{"formula": "otherwise uncovered (110) surface of GaAs", "case": "reaction PHC(CH3)3* → PH* + H* + CH2C(CH3)2(g) (β-hydride elimination; the group's β H atom goes to a surface As atom that is three or more bonds from its site) at two bonded surface atoms (Ga-PHC(CH3)3 and As-H), in-plane supercell area 1.35 nm²", "xc": "rev-vdW-DF2//r2SCAN+rVV10", "remark": "not checked against measurements", "reaction energy (to the separated products) [eV]": 1.93, "reaction energy (to the adsorbed products, before desorption) [eV]": 1.63, "desorption energy of the gaseous product [eV]": 0.30}
{"formula": "hydroxylated anatase TiO2(001), with 4.7 terminal OH per nm²", "case": "reaction O-H* + Si2Cl6 → O-Si(SiCl3)Cl2* + HCl (first ligand exchange; SiCl3 = trichlorosilyl), 1.28 nm² cell", "xc": "HSE06-D3(BJ)//r2SCAN+rVV10", "remark": "not checked against measurements", "reaction energy (from the separated reactants to the separated products, at the best site found) [eV]": -0.89}